DFT results

wurtzite AlN (space group P63mc), Ga on Al's site next to interstitial N, charge +1, Cs symmetry
functional: PBEsol at r²SCAN's lattice
N–N bond length at the defect: 1.273 Å

hexagonal germania, N–N complex (N(O)–N(O)), defect charge +1, C1 point symmetry
functional: DFT-r2SCAN
N–N bond length at the defect: 1.366 Å
net integrated spin magnetization: 1 μB